Simulation summary

We ran rev-vdW-DF2 on Al/Ni-terminated NiAl(110) with adsorbed cyclo-CH₂CH₂CH₂CH₂CH₂ and found that its longest C–C bond in the adsorbed species is 1.55 Å.
We ran scalar-relativistic r2SCAN on the Ti–Ni pair (neutral atoms, isolated) (stationary Ti atom bombarded by Ni at the stated lab energy, classical treatment, repulsive wall only, lowest state found) (remark: not checked against measurements) and found that its nuclear stopping cross section per target atom at a projectile energy of 223 eV is 328 eV Å², its nuclear stopping cross section per target atom at a projectile energy of 668 eV is 610 eV Å², its nuclear stopping cross section per target atom at a projectile energy of 2226 eV is 1110 eV Å² and its nuclear stopping cross section per target atom at a projectile energy of 6679 eV is 1720 eV Å².
We ran RPBE-D3//r2SCAN+rVV10 on SiMe2Cl2 adsorbed on α-cristobalite SiO2(101) with 2.4 OSiMe3 and 2.4 OH per nm² (intact molecule, surface coverage 0.61 nm^-2) (remark: not checked against measurements; one of several forms of this termination) and found that its electronic adsorption energy ΔE_ads, exothermic negative is -0.43 eV.
When the reaction Mo((CH3)3CN)2(N(CH3)2)2* → Mo(CH3C(CH2)(CH3)N)((CH3)3CN)(N(CH3)2)2* + H* on Mo(110) precovered with 14.3 Zn per nm² (cell cross-section 1.75 nm^2) is calculated with optB88-vdW//rev-vdW-DF2 (remark: the same calculation in rev-vdW-DF2 missed its lab check on clean surfaces' barriers), the intrinsic activation energy of the surface step, from the adsorbed reactant is 1.93 eV and the saddle-point energy with respect to the gaseous reactant is 0.50 eV.
We ran CCSD(T)//ωB97X-D3(BJ) on dissociative electron attachment to gas-phase Si(OH) giving Si⁻ + OH (remark: not checked against measurements) and found that its thermodynamic threshold (T = 0 K) is 3.62 eV.
We ran r²SCAN on an O atom (neighbours Zn at 2.00 Å (which has 4 O), Zn at 2.08 Å (5 O), In at 2.11 Å (4 O), In at 2.15 Å (4 O); 2.41 Å from the defect) at an O vacancy holding one H (charge +1; as H on metal; the missing O was bonded to 4 In; nearest metals In at 2.2 Å, In at 2.2 Å, In at 2.5 Å, In at 3.1 Å and Zn at 3.4 Å) in amorphous In-Ga-Zn oxide (In:Ga:Zn = 10:1:1) (remark: not checked against measurements; a learned potential made the glass; without the cell's charged background, about 0.2 eV higher per unit of positive charge; with the core hole its sign may differ) and found that its initial-state ΔBE(O 1s) vs. the O mean in the defect-free film is 0.61 eV and its initial-state O 1s core-level shift (CLS) from the same atom's binding energy in the pristine structure is 0.43 eV.
When a threefold-coordinated Ge atom with one dangling bond and three Ge neighbours, near the interface between Al₂O₃ and Ge(001) (0.6 Å into the Ge from interface 2, the lower (001) face of Ge against Al2O3, total charge 0, reaction: Ge• + H2O → Ge-OH + H) is calculated with r2SCAN+rVV10 (remark: one path at one site in one model; the bonds that change differ from those named; the released atom ends up bonded, not free; not checked against measurements), the transition-state energy, ETS, with the bare neutral dangling bond and H₂O in the gas phase as the energy zero is -0.71 eV.
We ran ωB97X-D3(BJ) on gaseous Hf(SiMe3)(OMe)3⁺ (doublet, cation of: trimethoxo(trimethylsilyl)hafnium) and found that its distance between Hf and Si is 2.895 Å, its Hf–O distance (center to ligand) is 1.898 Å, its O–Hf–O interatomic angle is 116 °, its minimum bond angle θ(O–Hf–Si) is 100 ° and its largest ∠O–Hf–Si is 102 °.
We ran HSE on the point defect Y_Si in beta-trisilicon tetranitride (global-minimum configuration found for each charge state) (remark: the supercell may bias an open shell's anisotropy; not checked against measurements) and found that its lowest eigenvalue of the elastic dipole tensor in charge state 0 (positive for lattice expansion) is 21.0 eV, its second-largest principal component of the elastic dipole tensor for charge state 0 (positive if the defect expands the lattice) is 29.1 eV and its largest principal value of the elastic dipole tensor in charge state 0 (positive for lattice expansion) is 33.0 eV.
We ran r2SCAN+rVV10 on an m-ZrO₂ (1̄11) slab in vacuum (P21/c, 3 cation layers) (H₂O adsorbed on both faces, 4 per 44 Å² on each) (remark: not checked against measurements; some molecules are loosely bound and turn easily; sensitive to the arrangement of H) and found that its cation interlayer relaxation Δd_1,2 vs. bulk (counted from the higher-E_vac surface) is -0.1 % and its cation interlayer relaxation Δd_2,3 vs. bulk (counted from the higher-E_vac surface) is -0.2 %.
We ran LAK on r2SCAN geometries on an In atom (bonded to 5 O; 2.58 Å from the defect) at interstitial H (charge +1; as a hydroxyl; nearest metals In at 2.6 Å, In at 2.6 Å, Zn at 2.8 Å, In at 2.8 Å and Zn at 3.0 Å) in low-density amorphous structure of InGaZnO₄ at 4.75 grams per cubic centimetre (remark: such values missed their lab check, which had only other elements; a learned potential made the glass) and found that its ¹¹⁵In quadrupolar coupling constant C_Q is -175 MHz.
We ran r2SCAN+rVV10 on the reaction benzotriazole → C6H4N3* + H* (by N-H scission) on bare Cu(111) (0.88 nm² cell) and found that its Bader charge on the reacting Cu atom in the transition state is 0.05 e, its Bader charge on the reacting N atom in the transition state is -0.68 e and its Bader charge on the reacting H atom in the transition state is 0.10 e.